Calculated properties

formula & space group & method & result \\
\hline
perovskite CeScO$_{3}$ & - & r2SCAN+U & rms displacement at 298 K (O, a) 0.084 Å; rms displacement at 298 K (O, b) 0.090 Å; rms displacement at 298 K (O, c) 0.084 Å \\
La$_{2}$ScVO$_{6}$ & P2$_{1}$/c, #14 & r2SCAN+U & rms displacement at 298 K (V, a) 0.057 Å; rms displacement at 298 K (V, b) 0.058 Å; rms displacement at 298 K (V, c) 0.056 Å; rms displacement at 298 K (O, a) 0.080 Å; rms displacement at 298 K (O, b) 0.084 Å; rms displacement at 298 K (O, c) 0.082 Å \\
Na$_{4}$LiCe$_{3}$Se$_{8}$ & R-3m, #166 & r2SCAN+rVV10 & rms displacement at 298 K (Se, c) 0.113 Å; rms displacement at 298 K (Se, perpendicular to c) 0.115 Å \\
Sr$_{6}$CoRu$_{2}$O$_{12}$ & C2/m, #12 & r2SCAN+U & rms displacement at 298 K (Sr, a) 0.088 Å; rms displacement at 298 K (Sr, b) 0.090 Å; rms displacement at 298 K (Sr, c) 0.072 Å; rms displacement at 298 K (Co, a) 0.060 Å; rms displacement at 298 K (Co, b) 0.061 Å; rms displacement at 298 K (Co, c) 0.070 Å \\
Ba$_{2}$ZnAs$_{2}$ & Ibam, #72 & r2SCAN+rVV10 & rms displacement at 298 K (Ba, a) 0.114 Å; rms displacement at 298 K (Ba, b) 0.108 Å; rms displacement at 298 K (Ba, c) 0.112 Å; rms displacement at 298 K (Zn, a) 0.108 Å; rms displacement at 298 K (Zn, b) 0.114 Å; rms displacement at 298 K (Zn, c) 0.106 Å \\
TaW$_{7}$ & P4/mmm, #123 & DFT-r2SCAN & rms displacement at 298 K (Ta, c) 0.046 Å; rms displacement at 298 K (Ta, perpendicular to c) 0.046 Å; rms displacement at 298 K (W, c) 0.046 Å; rms displacement at 298 K (W, perpendicular to c) 0.046 Å \\
Sr$_{2}$SiTe$_{2}$Se$_{2}$ & P2$_{1}$/m, #11 & r2SCAN+rVV10 & rms displacement at 298 K (Te, a) 0.119 Å; rms displacement at 298 K (Te, b) 0.179 Å; rms displacement at 298 K (Te, c) 0.108 Å; rms displacement at 298 K (Se, a) 0.120 Å; rms displacement at 298 K (Se, b) 0.101 Å; rms displacement at 298 K (Se, c) 0.121 Å \\
BaNi$_{2}$Ge & Pmmn, #59 & DFT-r2SCAN & rms displacement at 298 K (Ba, a) 0.120 Å; rms displacement at 298 K (Ba, b) 0.127 Å; rms displacement at 298 K (Ba, c) 0.109 Å; rms displacement at 298 K (Ni, a) 0.083 Å; rms displacement at 298 K (Ni, b) 0.088 Å; rms displacement at 298 K (Ni, c) 0.117 Å \\
Mg$_{2}$AsN$_{3}$ & Cmc2$_{1}$, #36 & DFT-r2SCAN & rms displacement at 298 K (N, a) 0.070 Å; rms displacement at 298 K (N, b) 0.068 Å; rms displacement at 298 K (N, c) 0.075 Å \\
SmCoGe$_{2}$ & Cmcm, #63 & DFT-r2SCAN & rms displacement at 298 K (Sm, a) 0.079 Å; rms displacement at 298 K (Sm, b) 0.075 Å; rms displacement at 298 K (Sm, c) 0.081 Å; rms displacement at 298 K (Co, a) 0.085 Å; rms displacement at 298 K (Co, b) 0.074 Å; rms displacement at 298 K (Co, c) 0.081 Å \\
Ca$_{4}$VF$_{10}$ & C2/m, #12 & r2SCAN+U & rms displacement at 298 K (F, a) 0.097 Å; rms displacement at 298 K (F, b) 0.097 Å; rms displacement at 298 K (F, c) 0.093 Å \\
ordered Hg$_{0.5}$Cd$_{0.5}$Te & P3m1, #156 & r2SCAN+rVV10 & rms displacement at 298 K (Hg, c) 0.204 Å; rms displacement at 298 K (Hg, perpendicular to c) 0.203 Å; rms displacement at 298 K (Cd, c) 0.165 Å; rms displacement at 298 K (Cd, perpendicular to c) 0.164 Å; rms displacement at 298 K (Te, c) 0.146 Å; rms displacement at 298 K (Te, perpendicular to c) 0.146 Å \\
MgFeGe$_{2}$O$_{6}$ & C2/c, #15 & r2SCAN+U & rms displacement at 298 K (Mg, a) 0.082 Å; rms displacement at 298 K (Mg, b) 0.078 Å; rms displacement at 298 K (Mg, c) 0.072 Å; rms displacement at 298 K (Fe, a) 0.077 Å; rms displacement at 298 K (Fe, b) 0.070 Å; rms displacement at 298 K (Fe, c) 0.070 Å \\
TaVO$_{5}$ & P2$_{1}$/c, #14 & DFT-r2SCAN & rms displacement at 298 K (O, a) 0.123 Å; rms displacement at 298 K (O, b) 0.122 Å; rms displacement at 298 K (O, c) 0.124 Å \\
Ni-diopside (CaNiSi$_{2}$O$_{6}$) & - & r2SCAN+U & rms displacement at 298 K (Ca, a) 0.099 Å; rms displacement at 298 K (Ca, b) 0.075 Å; rms displacement at 298 K (Ca, c) 0.083 Å; rms displacement at 298 K (Ni, a) 0.067 Å; rms displacement at 298 K (Ni, b) 0.067 Å; rms displacement at 298 K (Ni, c) 0.064 Å \\
AlSiSe & R-3m & r2SCAN+rVV10 & rms displacement at 298 K (Al, c) 0.107 Å; rms displacement at 298 K (Al, perpendicular to c) 0.098 Å; rms displacement at 298 K (Si, c) 0.103 Å; rms displacement at 298 K (Si, perpendicular to c) 0.088 Å; rms displacement at 298 K (Se, c) 0.111 Å; rms displacement at 298 K (Se, perpendicular to c) 0.092 Å \\
USb$_{2}$O$_{6}$ & C2/m, #12 & r2SCAN+rVV10 & rms displacement at 298 K (U, a) 0.079 Å; rms displacement at 298 K (U, b) 0.062 Å; rms displacement at 298 K (U, c) 0.096 Å; rms displacement at 298 K (Sb, a) 0.078 Å; rms displacement at 298 K (Sb, b) 0.078 Å; rms displacement at 298 K (Sb, c) 0.092 Å \\
Ba2MgB6O12 & R-3 & DFT-r2SCAN & rms displacement at 298 K (O, c) 0.136 Å; rms displacement at 298 K (O, perpendicular to c) 0.081 Å \\
BaMnBiF & P4/nmm & r2SCAN+rVV10 & rms displacement at 298 K (Ba, c) 0.114 Å; rms displacement at 298 K (Ba, perpendicular to c) 0.095 Å; rms displacement at 298 K (Mn, c) 0.112 Å; rms displacement at 298 K (Mn, perpendicular to c) 0.110 Å; rms displacement at 298 K (Bi, c) 0.104 Å; rms displacement at 298 K (Bi, perpendicular to c) 0.100 Å \\
MoNiP8 & P-31c & DFT-r2SCAN & rms displacement at 298 K (Mo, c) 0.060 Å; rms displacement at 298 K (Mo, perpendicular to c) 0.059 Å; rms displacement at 298 K (Ni, c) 0.057 Å; rms displacement at 298 K (Ni, perpendicular to c) 0.057 Å; rms displacement at 298 K (P, c) 0.064 Å; rms displacement at 298 K (P, perpendicular to c) 0.064 Å \\
TmCrTeO$_{6}$ & P-31c, #163 & r2SCAN+U & rms displacement at 298 K (Tm, c) 0.058 Å; rms displacement at 298 K (Tm, perpendicular to c) 0.066 Å; rms displacement at 298 K (Cr, c) 0.066 Å; rms displacement at 298 K (Cr, perpendicular to c) 0.053 Å; rms displacement at 298 K (Te, c) 0.057 Å; rms displacement at 298 K (Te, perpendicular to c) 0.049 Å \\
CsCoF$_{3}$ & C2/m, #12 & r2SCAN+U & rms displacement at 298 K (Cs, a) 0.113 Å; rms displacement at 298 K (Cs, b) 0.114 Å; rms displacement at 298 K (Cs, c) 0.130 Å; rms displacement at 298 K (Co, a) 0.095 Å; rms displacement at 298 K (Co, b) 0.095 Å; rms displacement at 298 K (Co, c) 0.090 Å \\
Ag$_{3}$SbS$_{4}$ & Pmn2$_{1}$, #31 & DFT-r2SCAN & rms displacement at 298 K (Ag, a) 0.218 Å; rms displacement at 298 K (Ag, b) 0.208 Å; rms displacement at 298 K (Ag, c) 0.200 Å; rms displacement at 298 K (Sb, a) 0.118 Å; rms displacement at 298 K (Sb, b) 0.121 Å; rms displacement at 298 K (Sb, c) 0.118 Å \\
SmBi$_{2}$O$_{4}$I & P4/mmm, #123 & DFT-r2SCAN & rms displacement at 298 K (Sm, c) 0.091 Å; rms displacement at 298 K (Sm, perpendicular to c) 0.070 Å; rms displacement at 298 K (Bi, c) 0.080 Å; rms displacement at 298 K (Bi, perpendicular to c) 0.077 Å; rms displacement at 298 K (O, c) 0.097 Å; rms displacement at 298 K (O, perpendicular to c) 0.081 Å \\
Tl2Mn(SO4)2·6H2O & P21/c & r2SCAN+U+rVV10 & rms displacement at 298 K (H, a) 0.201 Å; rms displacement at 298 K (H, b) 0.206 Å; rms displacement at 298 K (H, c) 0.199 Å; rms displacement at 298 K (S, a) 0.152 Å; rms displacement at 298 K (S, b) 0.141 Å; rms displacement at 298 K (S, c) 0.134 Å \\
colquiriite LiCaAlF$_{6}$ & - & DFT-r2SCAN & rms displacement at 298 K (F, c) 0.111 Å; rms displacement at 298 K (F, perpendicular to c) 0.105 Å \\
ZnSe2O5 & Pbcn & DFT-r2SCAN & rms displacement at 298 K (O, a) 0.112 Å; rms displacement at 298 K (O, b) 0.102 Å; rms displacement at 298 K (O, c) 0.121 Å \\
beta-CuAlCl$_{4}$ & - & r2SCAN+rVV10 & rms displacement at 298 K (Cl, a) 0.168 Å; rms displacement at 298 K (Cl, b) 0.170 Å; rms displacement at 298 K (Cl, c) 0.158 Å \\
AgZnScF$_{6}$ & P-31c, #163 & DFT-r2SCAN & rms displacement at 298 K (Ag, c) 0.128 Å; rms displacement at 298 K (Ag, perpendicular to c) 0.141 Å; rms displacement at 298 K (Zn, c) 0.152 Å; rms displacement at 298 K (Zn, perpendicular to c) 0.112 Å; rms displacement at 298 K (Sc, c) 0.147 Å; rms displacement at 298 K (Sc, perpendicular to c) 0.109 Å \\
Mn$_{2}$C & Pnnm, #58 & DFT-r2SCAN & rms displacement at 298 K (Mn, a) 0.070 Å; rms displacement at 298 K (Mn, b) 0.070 Å; rms displacement at 298 K (Mn, c) 0.059 Å; rms displacement at 298 K (C, a) 0.069 Å; rms displacement at 298 K (C, b) 0.070 Å; rms displacement at 298 K (C, c) 0.062 Å \\
PtGeS & Pca21 & DFT-r2SCAN & rms displacement at 298 K (Pt, a) 0.056 Å; rms displacement at 298 K (Pt, b) 0.055 Å; rms displacement at 298 K (Pt, c) 0.056 Å; rms displacement at 298 K (Ge, a) 0.062 Å; rms displacement at 298 K (Ge, b) 0.062 Å; rms displacement at 298 K (Ge, c) 0.063 Å \\
La$_{3}$AlVS$_{7}$ & P6$_{3}$, #173 & DFT-r2SCAN & rms displacement at 298 K (S, c) 0.094 Å; rms displacement at 298 K (S, perpendicular to c) 0.092 Å \\